DFT results

DFT (PBEsol) predicts that W4Ru3Co (Fmmm) has a volume of 14.1 Å³/atom.
DFT-LDA predicts that the (110) surface of baddeleyite-type TaNO (10.5 Å thick film) (remark: doubtful: it includes the strain energy of another functional's geometry) has a surface energy of 2.18 J/m2.
r2SCAN+SOC predicts that the (001) surface of simple cubic Po (9.9 Å thick film) has a density of states within about 0.2 eV of the Fermi level of 0.724 states/eV per atom.
r2SCAN+D3(BJ)-ATM predicts that an isolated sheet of monoclinic PdBr3 (C2/m) (thickness of 2 layers) has a computed band gap of 0.00 eV.